Computed values

## Hf in place of one Si atom in the top plane of the Si/Ti-terminated Ti5Si3(0001) surface
BEEF-vdW on rescaled rev-vdW-DF2 geometries results
remark: the same calculation in rev-vdW-DF2 missed its lab check on pure metals
substitution energy (Hf taken from solid Hf, Si returned to solid Si): 2.76 eV
segregation energy (from the like site 5.1 Å deep, negative if this site is favored): -1.11 eV

## Ir interstitial in a-GeSe2, charge state 0, ground-state site in each structural model, averaged over models
r2SCAN results
remark: not checked against measurements; a learned potential made the glass; the guest binds to a flaw of the glass in some cells
solution energy (against bulk Ir): -0.51 eV
solution energy (against a free Ir atom): -7.61 eV

## an extra Zr atom in amorphous W2C, relaxed from the largest voids, mean over sites
RPBE on r²SCAN geometries results
remark: the same calculation in r2SCAN missed its lab check; a learned potential made the glass; a lower path may be missing; other atoms move most in some hops; single hops understate the barrier to diffusion
barrier of the easiest single hop: 2.80 eV

## intermediate of the gas-phase ligand exchange Rh(hfac)(CO)2 + AlH(CH3)2 → RhH(CO)2 + Al(hfac)(CH3)2, singlet, with both the old and the new bonds; hfac: hexafluoroacetylacetonate
r²SCAN-D4//ωB97X-D3(BJ) results
remark: not checked against measurements
enthalpy at 298 K relative to the separated reactants: -137.2 kJ/mol

## H-Ge(111) surface with each top Ge atom singly terminated, etch step Br2(g) → Br (on a further Ge) + Br (on the site's own Ge), with the surface's Ge-Ge and Ge-Ge (the named bond) parted, and Ge-H formed (the first reaction of Br2 near the Ge-Ge back bond of (*Ge)3GeH), simulation box with 1.25 nm² in-plane area
transition-state theory on rev-vdW-DF2//r²SCAN+rVV10 results
remark: r2SCAN+rVV10 missed its lab check on barriers; a lower path may exist; another bond may react more easily
log10 of the rate of crossing the barrier in s⁻¹ (from the gas at 1 Torr, per free site, 25 °C): -0.1
log10 of the rate of crossing the barrier in s⁻¹ (from the gas at 1 Torr, per free site, 250 °C): 1.3
log10 of the rate of crossing the barrier in s⁻¹ (from the gas at 1 Torr, per free site, 600 °C): 2.1
log10 of the rate constant of crossing the barrier in s⁻¹ (from the adsorbed state, 25 °C): 2.9
log10 of the rate constant of crossing the barrier in s⁻¹ (from the adsorbed state, 250 °C): 7.4
log10 of the rate constant of crossing the barrier in s⁻¹ (from the adsorbed state, 600 °C): 9.9

## gaseous Cu(nacnac)(C2H4), name: (N,N'-dimethyl-2,4-pentanediiminato)(ethylene)copper
binary-encounter-Bethe (BEB) theory on G0W0 levels//ωB97X-D3(BJ) results
remark: not checked against measurements
peak total electron-impact ionization cross section: 33.1 Å²
electron energy at the peak of the ionization cross section: 80 eV

## β-Ga2O3 [C2/m], C on O's site next to Li on Ga's site, charge +1, spin 1/2, on the Ga site with 6 O at a mean 2.00 Å and the O site with 4 Ga at a mean 2.01 Å, about Cs symmetry, nucleus: O with 3 Ga at 1.83 to 1.88 Å, 2.62 Å from the atom with the most spin
r²SCAN on HSE06 geometries results
remark: this charge is never the stable one
quadrupole coupling eQVzz/h of ¹⁷O: 5.21 MHz
net spin on the atom (in its Voronoi cell): 0.038 electrons

## bare Ta(110) substrate, ordered monolayer of the amine C8H19N (R-NH2 → RNH2*, R = octyl), grafting density 5.21 molecules/nm², 2 per simulation cell
rev-vdW-DF2 results
remark: this kind of calculation missed its lab check; such changes were mostly too negative
change in work function on coating: -3.05 eV

## polar orthorhombic HfO2 [Pca21], (Mg_Hf + Mg_Hf) complex, charge -1, spin 1/2, about C1 symmetry, nucleus: Hf with 7 O at 2.04 to 2.50 Å, 3.25 Å from the atom with the most spin
r²SCAN on HSE06 geometries results
remark: this charge is never the stable one; the electron may be partly the host's own
net spin on the atom (in its Voronoi cell): 0.004 electrons

## HCHO* → CH2* + O* on Ru(0001) with 3.1 Me-amd per nm², 1.59 nm² cell, Me-amd: N,N'-dimethylacetamidinate
harmonic transition-state theory on RPBE//rev-vdW-DF2 results
log10 of the forward rate constant in s⁻¹ (200 °C): 1.3
log10 of the forward rate constant in s⁻¹ (300 °C): 3.4
log10 of the forward rate constant in s⁻¹ (400 °C): 4.9
log10 of the backward rate constant in s⁻¹ (300 °C, per site at unit coverages): -6.2

## SiO2(101) (α-cristobalite, OSiMe3: 2.4 nm⁻², OH: 2.4 nm⁻²), N atom (in a molecule with no bond to the surface; bonded to 2 H and C; accepting an H bond from O, donating 2 H bonds to O) of intact adsorbed (3-aminopropyl)triethoxysilane, 0.61 nm⁻² coverage
r²SCAN ΔSCF on r²SCAN+rVV10 geometries results
remark: not checked against measurements; one of several forms of this termination
core-level N 1s binding-energy shift (relative to N bonded to 2 H and C in gaseous APTES): -0.64 eV
initial-state part of the N 1s shift (relative to N bonded to 2 H and C in gaseous APTES): 0.55 eV
final-state (screening) part of the N 1s shift (relative to N bonded to 2 H and C in gaseous APTES): -1.19 eV

## reaction SiHCl3* → SiHCl2* + Cl* on Si-terminated IrSi(011) (axes b < a < c) precovered with 3.8 PF3 per nm², slab area 1.57 × 10⁻¹⁴ cm² per cell
harmonic transition-state theory on r²SCAN+rVV10//rev-vdW-DF2 results
remark: the same calculation in rev-vdW-DF2 missed its lab check on clean surfaces' barriers; a lower path, on which other bonds change too, may exist; may be too fast, as any rise to the separated fragments isn't counted
log10 of the forward rate constant in s⁻¹ (200 °C): -0.6
log10 of the forward rate constant in s⁻¹ (300 °C): 1.6
log10 of the forward rate constant in s⁻¹ (400 °C): 3.1
log10 of the reaction probability per collision from the gas (300 °C, if the layer doesn't block it): -11.3